Task: estimate the BEEF-vdW result for a substitutional Cl impurity at the Se site (site 2 of 3) in Y6AsSe5 in C2/m, #12 (substituted fraction x = 1/15) (remark: doubtful: it includes the strain energy of another functional's geometry).
Answer: substitution energy E_sub 1.10 eV

Task: estimate the HSE06 result for a substitutional In impurity at the Ag site in AgCu6 in I4/mmm, #139 (substituted fraction x = 1/5).
Answer: substitution energy E_sub -0.24 eV

Task: estimate the r2SCAN result for Ga substituting for Sn in Pd2CuSn in P4/mmm (1 in 8).
Answer: substitution energy E_sub -0.34 eV

Task: estimate the PET-OMat-S+D3(BJ) (machine-learned potential) result for Cl substituting for Te in Ga2TeSe in P-6m2 (1 in 8).
Answer: substitution energy E_sub -0.72 eV

Q: What does r2SCAN+D3(BJ)-ATM give for In substituting for Y (site 1 of 2) in Y6SiS5 in C2/m (1 in 18)?
A: The substitution energy E_sub is 3.50 eV.

Task: estimate the r2SCAN+rVV10 result for a substitutional O impurity at the F site in MnTiF6 in Fm-3m, #225 (substituted fraction x = 1/24).
Answer: substitution energy E_sub 1.94 eV

Task: estimate the r2SCAN result for a substitutional P impurity at the C site in Y2CS in R-3m, #166 (substituted fraction x = 1/7).
Answer: substitution energy E_sub -2.26 eV

Task: estimate the HSE06 result for a substitutional S impurity at the B site in AlB2-type VB2 in P6/mmm, #191 (substituted fraction x = 1/16).
Answer: substitution energy E_sub 6.38 eV

Q: What does r2SCAN give for a substitutional C impurity at the N site in Ba2IrAgN in P4/mmm, #123 (substituted fraction x = 1/6)?
A: The substitution energy E_sub is 1.35 eV.

Q: What does PET-OMat-S (machine-learned potential) give for a substitutional Mn impurity at the Ir site (next to 12 Ir) in RuIr7 in Fm-3m, #225 (substituted fraction x = 1/28)?
A: The substitution energy E_sub is -0.65 eV.

Q: What does optB88-vdW give for a substitutional Sb impurity at the Ag site (site 2 of 2) in AuAg2GeSe4 in I-4, #82 (substituted fraction x = 1/8) (remark: doubtful: it includes the strain energy of another functional's geometry)?
A: The substitution energy E_sub is -0.45 eV.

Q: What does r2SCAN+rVV10 give for a substitutional Cr impurity at the Cu site in cuprite (Cu2O) (substituted fraction x = 1/16) (remark: doubtful: it includes the strain energy of another functional's geometry)?
A: The substitution energy E_sub is -0.36 eV.

Q: What does r2SCAN+SOC give for a substitutional Ta impurity at the Ti site in TiMo3 in Fm-3m, #225 (substituted fraction x = 1/8)?
A: The substitution energy E_sub is -0.10 eV.

Q: What does MS-B86bl give for a substitutional Li impurity at the Ag site in Sc4AgCu2Ga in R-3m, #166 (substituted fraction x = 1/4) (remark: doubtful: it includes the strain energy of another functional's geometry)?
A: The substitution energy E_sub is 1.04 eV.

Task: estimate the PBEsol result for a substitutional Ga impurity at the Sn site (site 3 of 6) in Sn6Ge3Si5 in Cm, #8 (substituted fraction x = 1/18).
Answer: substitution energy E_sub -0.32 eV

Q: What does LDA give for Cd substituting for Zn (site 3 of 3) in Ca2Zn4AlGe3 in P-4m2 (1 in 16) (remark: doubtful: it includes the strain energy of another functional's geometry)?
A: The substitution energy E_sub is 0.53 eV.

Task: estimate the r2SCAN result for a substitutional Ni impurity at the Fe site in Zr5Fe2Pd in I4/mcm, #140 (substituted fraction x = 1/8).
Answer: substitution energy E_sub -1.07 eV

Q: What does optB88-vdW give for a substitutional Te impurity at the P site in MgP2H10O10 in P-1, #2 (substituted fraction x = 1/4) (remark: doubtful: it includes the strain energy of another functional's geometry)?
A: The substitution energy E_sub is 5.27 eV.

Q: What does r2SCAN give for Y substituting for Sr in SrRh2As2 in P21/c (1 in 8)?
A: The substitution energy E_sub is 0.37 eV.

Q: What does PET-OMat-S (machine-learned potential) give for Fe substituting for Ni in Nb3Ni in Pm-3n (1 in 8)?
A: The substitution energy E_sub is 0.26 eV.

Task: estimate the MS0 result for a substitutional Se impurity at the P site in K2AuP in Cmcm, #63 (substituted fraction x = 1/8) (remark: doubtful: it includes the strain energy of another functional's geometry).
Answer: substitution energy E_sub -0.21 eV

Task: estimate the HSE06 result for a substitutional Sn impurity at the Si site in LaPd2Al4Si in P4/nmm, #129 (substituted fraction x = 1/4).
Answer: substitution energy E_sub 0.43 eV

Task: estimate the PBEsol result for a substitutional Bi impurity at the Al site in Al6Ge5 in R-3c, #167 (substituted fraction x = 1/24).
Answer: substitution energy E_sub 1.32 eV

Q: What does r2SCAN+D3(BJ)-ATM give for S substituting for C (6-fold site) in rhombohedral Al4C3 in R-3m (1 in 21)?
A: The substitution energy E_sub is 1.49 eV.